First-principles data

HSE06+D3(BJ) gives ordered Al0.5In0.5SiS3 (Cm) (+1.2% uniaxial strain along [100]) (remark: without LO-TO splitting) a highest zone-center phonon of 600 cm⁻¹.

PBEsol gives ordered CdSiP1.5As0.5 (C2) (remark: without LO-TO splitting) a highest zone-center phonon of 473 cm⁻¹.

SevenNet-l3i5+D3(BJ) (machine-learned potential) predicts that silver cadmium indium sulfide (AgCd2InS4) (I-42m) (at 3 GPa) (remark: without LO-TO splitting) has a highest zone-center phonon of 323 cm⁻¹.

r²SCAN predicts that ordered In0.5Ga0.5BiO4 (P-1) (remark: without LO-TO splitting) has a highest zone-center phonon of 691 cm⁻¹.

r²SCAN predicts that the V-Ru-Ir-Pt compound VRuIrPt (Pmmm) (remark: without LO-TO splitting) has a highest zone-center phonon of 226 cm⁻¹.

PET-MAD-S 1.6 (machine-learned potential) gives Ga2AsBi (I-42d) (remark: without LO-TO splitting) a highest zone-center phonon of 243 cm⁻¹.

CHGNet 0.3.0 (machine-learned potential) gives Na2Fe2OTe2 (I4/mmm) (on the lattice of Na2Fe2OSe2) (remark: without LO-TO splitting) a highest zone-center phonon of 414 cm⁻¹.

PBEsol predicts that YScCu2Ge2 (P3m1) (remark: without LO-TO splitting) has a highest zone-center phonon of 258 cm⁻¹.